Calculated properties

compound & case & method & remark & Marcus-theory energy barrier to electron capture, initial charge 0 [eV] \\
\hline
baddeleyite-type HfO₂ & Si-Nb pair (Si(Hf)–Nb(Hf)), spin-polarized, total moment 1 μB at charge state 0 and 2 μB at charge state -1, not the lowest-energy structure but a metastable one at charge state -1 & DD-r2SCAN & such barriers missed their lab check, and real ones can be far lower & 0.02 \\